Calculated properties

| Crystal | Space group | Case | Method | Density of states within about 0.4 eV of the Fermi energy [states/eV per atom] |
|---|---|---|---|---|
| monoclinic Sn₄Hg₂Se₃Te₃ | P2/m, no. 10 | under 4 GPa | GGA-PBEsol | 0.355 |